Computed values

| Crystal | Case | Method | Remark | Smallest-magnitude principal value of the ¹³⁹La hyperfine tensor [MHz] | ¹³⁹La A-tensor principal component (intermediate in magnitude) [MHz] | ¹³⁹La A-tensor principal component (largest in magnitude) [MHz] |
|---|---|---|---|---|---|---|
| A-type La₂O₃ | hafnium at the lanthanum position neighboring a lanthanum vacancy, charge -3, spin 1/2, about C1 symmetry, nucleus: La with 7 O at 2.32 to 2.90 Å, 3.75 Å from the atom with the most spin | HSE | not fully relaxed; probably depends on the cell's size; the isotropic part lacks core polarization | 27.5 | 32.7 | 44.9 |